DFT results

With r²SCAN+rVV10, we obtain for HfSSe (S-Hf-Se from the bottom) on ZrS₂ at an upper-layer sliding of 5/6 of the long cell diagonal from AbC CaB stacking (sites lettered from the bottom, anions in capitals, strained to a common lattice, AbC AbC is at 1/3) (remark: not checked against measurements) a relative stacking energy (AbC AbC taken as zero) of 50.54 meV per unit cell, an interlayer separation measured between the facing planes of atoms of 3.372 Å and a change in electrostatic potential from the bottom vacuum to the top vacuum of -23.2 mV.